First-principles data

Task: estimate the PBEsol ΔSCF on r²SCAN geometries result for Mg on Ti's site next to a vacancy of O in rutile TiO2 (space group P42/mnm) (charge 0, atom: Mg with 5 O at 1.94 to 2.03 Å, part of the defect) (remark: such values missed their lab check, which had only other elements; the frozen core may make Mg's shifts 10 to 20% too large).
Answer: Mg 2p core-level shift with respect to Mg_Ti in the -2 charge state 0.31 eV

Q: What does r²SCAN ΔSCF give for C on O's site next to Mg on Hf's site in monoclinic HfO2 (space group P21/c) (charge -2, on the O site with 3 Hf at 2.04 to 2.14 Å, atom: Mg with 6 O at 2.02 to 2.30 Å, part of the defect) (remark: such values missed their lab check, which had only other elements; the frozen core may make Mg's shifts 10 to 20% too large)?
A: The Mg 2p core-level shift with respect to Mg_Hf in the -2 charge state is 0.18 eV, the Mg 2p BE shift due to initial-state effects, relative to the Mg-on-Hf defect at q = -2 is 0.22 eV and the final-state relaxation contribution to the Mg 2p BE shift (reference: Mg on the Hf sublattice at charge -2) is -0.04 eV.